[DFT-PBEsol] cubic Br₄Ti: E_f = -1.16 eV per atom [experiment: formation enthalpy = -1.281 eV/atom (298 K)]
[DFT-PBE] AsZn (Pbca): E_f = -0.13 eV per atom
[revPBE+D3] livingstonite (HgS₈Sb₄): E_f = -0.32 eV per atom
[r2SCAN+D4] α-Sb₂Te₃: E_f = -0.13 eV per atom [experiment: formation enthalpy = -56.5 kJ/mol (rhombohedral, 298 K)]
[r2SCAN0] HoMnO₃ (P6₃cm): E_f = -3.09 eV per atom
[optB86b-vdW] Au₂Hf (I4/mmm): E_f = -0.60 eV per atom
[RPBE] BaIn₂La₂S₇ (Pbam): E_f = -1.48 eV per atom
[revPBE+D3] corundum-type O₃V₂ (R3̄c): E_f = -2.15 eV per atom [experiment: formation enthalpy = -1229 kJ/mol, or -2.548 eV/atom (corundum)]
[DFT-PBE] L12 CrPt₃ (Pm3̄m): E_f = -0.25 eV per atom
[DFT-r2SCAN] sulvanite-type Cu₃NbSe₄: E_f = -0.61 eV per atom
[DFT-PBE] H-phase AlCTi₂: E_f = -0.71 eV per atom
[DFT-PBE] tetragonal AgGaS₂: E_f = -0.51 eV per atom [experiment: formation enthalpy = -302.8 kJ/mol (298 K, EMF)]
[DFT-HSE06] FeB-type HfSi (Pnma): E_f = -0.87 eV per atom [experiment: formation enthalpy = -34 kcal/mol, or -0.737 eV/atom (298 K, listed as formation energy)]
[vdW-DF-cx] CsInTe₂ (C2/c): E_f = -0.72 eV per atom
[revPBE+D3] calcite-type CMgO₃: E_f = -2.01 eV per atom [experiment: formation enthalpy = -1095.8 kJ/mol (magnesite, 298.15 K)]
[BLYP] GeIn₂Na₂Se₆ (Cc): E_f = -0.74 eV per atom